| crystal | space group | system | functional | result | measured |
|---|---|---|---|---|---|
| BaAg2BSe4 | I-42m, no. 121 | - | r²SCAN | mean Bader basin volume (Ag) 22.1 Å³; mean Bader basin volume (Ba) 25.9 Å³; mean Bader basin volume (B) 6.6 Å³; mean Bader basin volume (Se) 28.0 Å³ | - |
| Ti3TaCo2 | P4/mmm, no. 123 | - | r²SCAN | absorption of a small sphere in water (400 to 700 nm) 11 μm²/μm³; absorption of a small sphere in water (700 to 1350 nm) 4.8 μm²/μm³ | - |
| C24H24MnN6O4 | P-1, no. 2 | - | r2SCAN+rVV10 | mean spins with what they induce (Mn) 5 μB | - |
| LiSiB | F-43m, no. 216 | - | HSE | computed least direct gap 3.13 eV; computed band gap with spin-orbit coupling 0.68 eV | - |
| ScInIrO6 | P-31c, no. 163 | - | HSE | computed band gap 1.70 eV | - |
| LuPdAs | P-62m | - | r²SCAN | sunlight absorbed by an opaque piece 56 %; daylight through a 10 nm film 28 %; width of hyperbolic range 0.10 eV; mean interband ε2 from 800 to 2500 nm 11 | - |
| CoCl2 | I-43m | - | r2SCAN+U+rVV10 | Neel temperature 60 K; mean field temperature 96 K; Curie Weiss temperature -96 K; magnon bandwidth 17 meV; fastest magnon speed 5.6 km/s | CoCl2 (CdCl2 type, R-3m): Curie-Weiss temperature = 38.1 K (magnetic susceptibility); CoCl2 (hexagonal layer, R-3m): Néel temperature = 25 K (weighted mean of several measurement methods) |
| Cs3La2NpTe6 | C2/m | 237Np Mössbauer spectrum | r2SCAN+rVV10 | isomer shift against NpAl2 (Np) 26 mm/s | - |
| C6H6N2O | P2_1/c, no. 14 | - | r2SCAN with spin–orbit coupling | valence spin splitting 0.00 meV; valence spin splitting coefficient α 0.00 eV Å; conduction spin splitting 0.00 meV; conduction spin splitting coefficient α 0.00 eV Å | - |
| PdPtAuIn | Pmmm, no. 47 | - | r²SCAN | reflectance (450 nm) 54 %; reflectance (550 nm) 62 %; reflectance (633 nm) 64 %; reflectance (650 nm) 65 % | - |
| Sc2RuAl4Ge2 | I4/mmm | - | r²SCAN | electrons per atom (filled shells, Ge 4s) 1.4; band centre from the Fermi level (filled shells, Ge 4s) -8.74 eV; electrons per atom (filled shells, Ge 4p) 3.2; band centre from the Fermi level (filled shells, Ge 4p) -2.96 eV | - |
| Cs3K2HgF9 | P-3m1, no. 164 | - | r²SCAN | electron density of states mass 14 m_e; effective density of conduction states at 300 K 1.3e+21 per cm³; distance to the next conduction band of its spin 0.00 eV; distance to the conduction bottom of the other spin 4.64 eV; hole mass 11 m_e; hole density of states mass 9.6 m_e | - |